crystal; space group; case; functional; E_form [eV atom⁻¹]
LiAlV₂S₆; C2, monoclinic; -; r²SCAN+rVV10; -0.84
LiV2O2F2; I41md; -; r²SCAN+U; -2.65
Nb2O3(SeO3)2; R32; no spin; r²SCAN+rVV10; -1.93
Ca₃NbO₅; P2₁/c, monoclinic; -; r2SCAN; -3.11
Ba₂AgC; C2, monoclinic; -; r2SCAN; -0.13
BaY₂SnSe₆; P2₁/m, monoclinic; -; r2SCAN; -1.67
Cu₅Te₂F; P1̄, triclinic; -; r²SCAN+rVV10; -0.36
La₃Si₃Sb; C2/m, monoclinic; -; r2SCAN; -0.92